DFT results

According to HSE12s, the (100) facet of Al3Ga7 (C2/m, No. 12) (slab thickness = 22.2 Å) (remark: doubtful) has a workfunction of 4.15 eV.

According to r2SCAN, the (010) facet of AgAu2Ca2In3Y (Amm2, No. 38) (slab thickness = 13.5 Å) has a workfunction of 3.17 eV.